{"formula": "cinnabar mercury telluride", "case": "Mg at the Hg position, 1 of 12 replaced", "xc": "rVV10", "remark": "doubtful: it includes the strain energy of another functional's geometry", "substitution energy [eV]": -1.35}
{"formula": "hexagonal Ta2W2MoN5", "sg": "P-6m2", "case": "Hf at the Ta position, 1 of 8 replaced", "xc": "MS-PBEl", "remark": "doubtful: it includes the strain energy of another functional's geometry", "substitution energy [eV]": -1.42}
{"formula": "tetragonal Rb2ScAgF6", "sg": "I4/mmm", "case": "Br at the F position, 1 of 18 replaced", "xc": "SevenNet-l3i5 (machine-learned potential)", "substitution energy [eV]": 2.83}
{"formula": "rhombohedral LiSr3IrO6", "sg": "R-3c", "case": "Co at the Ir position, 1 of 4 replaced", "xc": "r2SCAN", "remark": "doubtful: the run may have ended in a false, metastable or unconverged electronic or spin state", "substitution energy [eV]": -0.30}
{"formula": "rhombohedral La2PoH4", "sg": "R-3m", "case": "Bi at the Po position, 1 of 4 replaced", "xc": "r2SCAN", "substitution energy [eV]": 1.81}
{"formula": "cubic CdSe (cadmium selenide)", "sg": "Fm-3m", "case": "Sb at the Cd position, 1 of 16 replaced", "xc": "PBEsol", "substitution energy [eV]": -0.05}
{"formula": "CuBC4N4", "sg": "P-43m", "case": "F substituting for C, 1 in 16", "xc": "SevenNet-0 (machine-learned potential)", "substitution energy [eV]": 2.13}
{"formula": "monoclinic BiSb3Se6", "sg": "P2_1/m", "case": "S at the Se position (site 4 of 6), 1 of 24 replaced", "xc": "PET-OMAD-S (machine-learned potential)", "substitution energy [eV]": -0.03}
{"formula": "monoclinic Cd3HgS3Se", "sg": "Cm", "case": "Ga at the Hg position, 1 of 4 replaced", "xc": "MACE-MPA-0 (machine-learned potential)", "substitution energy [eV]": -0.77}
{"formula": "Hf2IrAl3", "sg": "P63/mmc", "case": "Pt substituting for Ir, 1 in 6", "xc": "PET-OMAD-S (machine-learned potential)", "substitution energy [eV]": -0.37}
{"formula": "Pb5SnTe6", "sg": "P2/m", "case": "S substituting for Te (site 2 of 4), 1 in 12", "xc": "r²SCAN+rVV10", "remark": "doubtful: it includes the strain energy of another functional's geometry", "substitution energy [eV]": -0.20}
{"formula": "orthorhombic W3MoS2Te6", "sg": "Pmm2", "case": "Sc at the W position (site 3 of 3), 1 of 6 replaced", "xc": "rVV10", "substitution energy [eV]": -1.13}
{"formula": "YSc2Al3N6", "sg": "P-3m1", "case": "P substituting for N (next to 6 Al), 1 in 24", "xc": "LDA", "remark": "doubtful: it includes the strain energy of another functional's geometry", "substitution energy [eV]": 4.20}
{"formula": "orthorhombic perovskite potassium manganese fluoride", "sg": "Pnma", "case": "Fe at the Mn position, 1 of 8 replaced", "xc": "r2SCAN", "remark": "not the ground state", "substitution energy [eV]": 1.66}
{"formula": "hexagonal Cu5In", "sg": "P-62m", "case": "Cd at the In position, 1 of 6 replaced", "xc": "HSE06", "remark": "doubtful", "substitution energy [eV]": 0.15}
{"formula": "monoclinic Pb7S4Se3", "sg": "Cm", "case": "Sb at the Pb position (site 7 of 7), 1 of 21 replaced", "xc": "PET-OMAD-S (machine-learned potential)", "substitution energy [eV]": 0.94}